DFT results

When Nb$_{4}$W$_{2}$C$_{5}$ (C2) is calculated with r²SCAN, the lattice constant a is 5.406 Å, the lattice constant b is 9.497 Å and the lattice constant c is 5.380 Å.
We ran GGA-PBEsol on Sc substituting for Pu in PuH3 (P-3m1) (1 in 12) and found that its lattice constant a is 3.622 Å, its lattice constant c is 6.479 Å, its mean distance from the doped site to its 11 nearest neighbours is 2.192 Å and its change in volume per atom is -2.569 %.
When Ba$_{4}$AsP (P4/mmm) is calculated with r²SCAN, the lattice constant a is 5.496 Å, the lattice constant c is 7.750 Å, the density is 4.649 g/cm³, the mean distance to the nearest neighbour is 3.344 Å and the shortest distance between two atoms is 3.335 Å.
We ran r²SCAN on Cs3As2Cl9 (P-3m1) and found that its lattice constant a is 7.450 Å and its lattice constant c is 9.035 Å.
When LaY$_{2}$Pd$_{9}$ (P4/mmm) is calculated with r²SCAN, the lattice constant a is 4.136 Å and the lattice constant c is 12.36 Å.
When In$_{7}$As$_{3}$Sb$_{4}$ (Cm) is calculated with r²SCAN, the lattice constant a is 7.803 Å, the lattice constant b is 4.505 Å and the lattice constant c is 25.86 Å.
We ran r²SCAN on As on the Si site in Hf$_{2}$Si (I4/mcm) (1 in every 8 substituted) and found that its lattice constant a is 6.549 Å, its lattice constant c is 5.193 Å, its mean distance from the doped site to its 10 nearest neighbours is 2.778 Å and its change in volume per atom is 0.189 %.
We ran GGA-PBEsol on Ru on the Ir site in IrRh$_{2}$Ni$_{5}$ (I4/mmm) (1 in every 4 substituted) and found that its lattice constant a is 5.143 Å, its lattice constant c is 7.103 Å, its mean distance from the doped site to its 12 nearest neighbours is 2.542 Å and its change in volume per atom is -0.228 %.
We ran r²SCAN on Pt3Ni5GeSi3 (Pm) and found that its lattice constant a is 6.084 Å, its lattice constant b is 3.561 Å and its lattice constant c is 7.028 Å.
We ran r²SCAN on Ru$_{6}$Al$_{5}$P (Immm) and found that its lattice constant a is 4.182 Å, its lattice constant b is 5.939 Å, its lattice constant c is 12.55 Å, its density is 8.225 g/cm³, its mean distance to the nearest neighbour is 2.515 Å and its shortest distance between two atoms is 2.473 Å.
When Ni substituting for Fe (next to 2 Fe and 10 Mn) in Mn13Fe3 (Amm2) (1 in 6) is calculated with r²SCAN (remark: doubtful), the lattice constant a is 7.522 Å, the lattice constant b is 7.398 Å, the lattice constant c is 7.718 Å, the mean distance from the doped site to its 12 nearest neighbours is 2.656 Å and the change in volume per atom is 2.393 %.
We ran r²SCAN on As on the S site (site 6 of 7) in MgZn$_{7}$S$_{7}$Se (P3m1) (1 in every 21 substituted) and found that its lattice constant a is 3.857 Å, its lattice constant c is 25.40 Å, its mean distance from the doped site to its 4 nearest neighbours is 2.401 Å and its change in volume per atom is 0.608 %.
When Ba on the Gd site in Pu2C3-type Gd$_{2}$C$_{3}$ (with 6.25% barium) is calculated with GGA-PBEsol, the lattice constant a is 8.302 Å, the mean distance from the doped site to its 9 nearest neighbours is 2.868 Å and the change in volume per atom is 2.916 %.
We ran r²SCAN on Co on the Ni site in MgNiSi (Pnma) (1 in every 8 substituted) and found that its lattice constant a is 6.360 Å, its lattice constant b is 3.948 Å, its lattice constant c is 6.694 Å, its mean distance from the doped site to its 4 nearest neighbours is 2.291 Å and its change in volume per atom is -0.376 %.
We ran r²SCAN+rVV10 on Re on the Ga site (site 2 of 2) in γ-GaSe (R3m) (with 25% rhenium) and found that its lattice constant a is 3.695 Å, its lattice constant c is 24.16 Å, its mean distance from the doped site to its 4 nearest neighbours is 2.418 Å and its change in volume per atom is -2.925 %.
We ran r²SCAN on C on the As site in BaPdAsO$_{5}$ (C2/c) (1 in every 4 substituted) and found that its lattice constant a is 7.472 Å, its lattice constant b is 9.611 Å, its lattice constant c is 6.896 Å, its mean distance from the doped site to its 4 nearest neighbours is 1.386 Å and its change in volume per atom is -1.959 %.
We ran GGA-PBEsol on a (0001)-cut slab of Pd$_{3}$Ni (slab thickness of about 9 Å) and found that its lattice constant a is 5.367 Å, its mean distance to the nearest neighbour is 2.624 Å and its height between the outermost atoms is 6.611 Å.
We ran r²SCAN on Ca on the Sr site in Sr$_{2}$AgAuO$_{4}$ (C2/m) (1 in every 6 substituted) and found that its lattice constant a is 7.199 Å, its lattice constant b is 9.486 Å, its lattice constant c is 3.585 Å, its mean distance from the doped site to its 6 nearest neighbours is 2.441 Å and its change in volume per atom is -2.059 %.
When Al$_{3}$N$_{2}$As (P3m1) is calculated with r²SCAN, the lattice constant a is 3.373 Å and the lattice constant c is 16.83 Å.
When Sb substituting for Si in Heusler MnCo2Si (Fm-3m) (1 in 8) is calculated with r²SCAN, the lattice constant a is 5.635 Å, the mean distance from the doped site to its 8 nearest neighbours is 2.514 Å and the change in volume per atom is 2.773 %.
When Cd on the Bi site in Gd$_{6}$FeBi$_{2}$ (P$\bar{6}$2m) (1 in every 6 substituted) is calculated with GGA-PBEsol (remark: doubtful), the lattice constant a is 8.310 Å, the lattice constant c is 4.098 Å, the mean distance from the doped site to its 9 nearest neighbours is 3.257 Å and the change in volume per atom is -0.504 %.
When Nb substituting for Ta in K2TaRuO6 (Fm-3m) (1 in 4) is calculated with r²SCAN (remark: not the ground state), the lattice constant a is 7.888 Å, the mean distance from the doped site to its 6 nearest neighbours is 1.989 Å and the change in volume per atom is -0.005 %.
When Lu substituting for Hf (site 2 of 4) in Hf4S3Se4Te (P3m1) (1 in 12) is calculated with r²SCAN+D3(BJ), the lattice constant a is 3.736 Å, the lattice constant c is 24.61 Å, the mean distance from the doped site to its 6 nearest neighbours is 2.708 Å and the change in volume per atom is 0.214 %.
When HfMoAs (P31m) is calculated with r²SCAN, the lattice constant a is 7.088 Å and the lattice constant c is 3.475 Å.
We ran r²SCAN on Ba$_{4}$SeTe$_{3}$ (Cmmm) and found that its lattice constant a is 9.851 Å, its lattice constant b is 13.92 Å, its lattice constant c is 4.919 Å, its density is 4.978 g/cm³, its mean distance to the nearest neighbour is 3.446 Å and its mean distance from Ba to its 6 nearest neighbours is 3.481 Å.
We ran r²SCAN on ScZr$_{2}$Zn$_{3}$ (P4/mmm) and found that its lattice constant a is 3.309 Å, its lattice constant c is 10.06 Å, its density is 6.386 g/cm³, its mean distance to the nearest neighbour is 2.869 Å and its shortest distance between two atoms is 2.857 Å.
When FePd3 (I4/mmm) is calculated with GGA-PBEsol, the lattice constant a is 3.834 Å and the lattice constant c is 7.618 Å.
When Ge on the Sn site in Sr$_{2}$SnO$_{4}$ (Pbam) (1 in every 4 substituted) is calculated with r²SCAN, the lattice constant a is 6.114 Å, the lattice constant b is 9.856 Å, the lattice constant c is 3.467 Å, the mean distance from the doped site to its 6 nearest neighbours is 2.226 Å and the change in volume per atom is 0.733 %.
When Au on the Fe site (next to 8 Fe) in D03 Fe$_{3}$Ge (1 in every 24 substituted) is calculated with GGA-PBEsol, the lattice constant a is 5.672 Å, the mean distance from the doped site to its 8 nearest neighbours is 2.503 Å and the change in volume per atom is 2.114 %.
We ran r²SCAN on Cd on the In site (next to 4 As) in In$_{5}$NAs$_{4}$ (I$\bar{4}$) (1 in every 20 substituted) and found that its lattice constant a is 9.260 Å, its lattice constant c is 5.897 Å, its mean distance from the doped site to its 4 nearest neighbours is 2.623 Å and its change in volume per atom is -0.073 %.
When PdCu$_{5}$ (Cmmm) is calculated with r²SCAN, the lattice constant a is 3.678 Å, the lattice constant b is 10.78 Å and the lattice constant c is 3.654 Å.
We ran HSE06 on MgHfN2 (P3m1) and found that its lattice constant a is 3.249 Å, its lattice constant c is 5.429 Å, its density is 7.720 g/cm³, its mean distance to the nearest neighbour is 2.074 Å and its mean distance from Mg to its 4 nearest neighbours is 2.119 Å.